## GeAsTe₃ (#11), (100) face, outermost layer Te, subsurface As
r2SCAN+rVV10 results
tensile surface stress averaged over directions: 0.2 N/m

## RhSbP (#14), (100) face, outermost layer Sb, subsurface Rh
r²SCAN results
tensile surface stress averaged over directions: 1.6 N/m

## Ta₅Mn (#123), (100) face, outermost layer a half layer of Ta, subsurface Ta₂Mn
r²SCAN results
tensile surface stress averaged over directions: 3.4 N/m

## BaAl₂Si₂ (#139), (103) face, outermost layer Al, subsurface Si
r²SCAN results
tensile surface stress averaged over directions: 0.9 N/m